Computed values

rev-vdW-DF2 predicts that Ta(NH2)F adsorbed on (10-11)-oriented ε-TaN terminated by nitrogen atoms (remark: this method missed its lab check) has a formation energy (against Ta(s), HF(g), NH3(g) and H2(g)) of -3.32 eV. optB88-vdW//rev-vdW-DF2 gives BN adspecies on the Si termination of C54 TiSi2(111) (remark: the same calculation in rev-vdW-DF2 missed its lab check; the surface itself rearranges) a formation energy (against BH3(g), NH3(g) and H2(g)) of -0.97 eV. RPBE//rev-vdW-DF2 predicts that CH2ICH/Ru(0001) (remark: the same calculation in rev-vdW-DF2 missed its lab check; some starts fell apart, so it may be short-lived) has a formation energy (against CH4(g), HI(g) and H2(g)) of 2.07 eV. rev-vdW-DF2 predicts that SiN(CH3)2 adsorbed on Si-terminated NiSi2(111) (remark: this method missed its lab check) has a formation energy (against CH4(g), NH3(g), SiH4(g) and H2(g)) of 0.84 eV. HSE06 gives interstitial N2 in amorphous In-Ga-O (In:Ga = 2:1) (relative to gas-phase N2 with the Fermi level at the bottom of the conduction band, in the configuration beside a void that for defect charge 0 is molecular N2, one nitrogen atom bonded to no metal and the other to indium at 2.35 Å) (remark: a learned potential made the glass; not checked against measurements; without dispersion; one site in one model) a formation energy (charge 0) of 1.49 eV. optB88-vdW//rev-vdW-DF2 predicts that Cu(CF3C(O)CC(CF3)O)(vtms) adsorbed on Cu(111) (vtms: vinyltrimethylsilane, SiC5H12) (remark: the same calculation in rev-vdW-DF2 missed its lab check; some starts fell apart, so it may be short-lived) has a formation energy (against Cu(s), CH4(g), SiH4(g), H2O(g), HF(g) and H2(g)) of 11.74 eV. RPBE//rev-vdW-DF2 predicts that NH2 adsorbed on Rh(111) with an Cl precoverage of 6.0 nm⁻² (slab area 1.01 × 10⁻¹⁴ cm² per cell) (remark: the same calculation in rev-vdW-DF2 missed its lab check on clean surfaces) has a formation energy (against NH3(g) and H2(g)) of 0.35 eV and a change in adsorption energy from the clean surface (positive if weaker) of 0.27 eV. r2SCAN+rVV10//rev-vdW-DF2 gives Mo(C6H6)2(NH3)(ads) on β-Mo2N(001) (Mo/N-term.) (remark: the same calculation in rev-vdW-DF2 missed its lab check) a formation energy (against Mo(s), CH4(g), NH3(g) and H2(g)) of 10.31 eV.